Computed values

According to r²SCAN shifted to the HSE06 gap + SOC, orthorhombic bismuth oxyfluoride (BiOF) (Pnma, no. 62) has an a-axis refractive index at 589 nm of 2.26, a b-axis refractive index at 589 nm of 2.37 and a real part of the refractive index for E ∥ c at 589 nm of 2.23. Measurements on BiOF (zavaritskite, P4/nmm) find a refractive index of 2.213 (at 589 nm, in the basal plane) and a refractive index of 2.213 (at 589 nm).

According to DFT (r2SCAN), orthorhombic Hf2 Mg1 N4 Ti1 (Imma, no. 74) has a Mg-site Vzz of -0.08 ×10²¹ V/m², a ηQ(Mg) of 0.38, an absolute value of eQV_zz/h at the magnesium nucleus of 0.393 MHz, a highest nuclear quadrupole resonance frequency of magnesium of 0.115 MHz, a Ti-site Vzz of 0.81 ×10²¹ V/m² and a ηQ(Ti) of 0.12.